Simulation summary

[DFT (PBEsol)] ScAlPAs (R3m) (remark: without LO-TO splitting): highest Γ-point phonon frequency = 415 1/cm